Simulation summary

- hexagonal silicon dioxide [P6_322], -2.4% uniaxial strain along [11-20]: Vashishta (force field) (remark: doubtful: the cells may differ in a second way, such as a distortion that only some of them made, so their differences needn't come from the stated change) strain energy 0.223 meV atom⁻¹, longitudinal stress in uniaxial tension (+) or compression (−) -1.084 GPa
- Ga4AlInN6 [R3], -1% biaxial strain in the (11-20) plane: SevenNet-0 (machine-learned potential) strain energy 2.365 meV atom⁻¹, mean in-plane stress (negative in compression) -3.139 GPa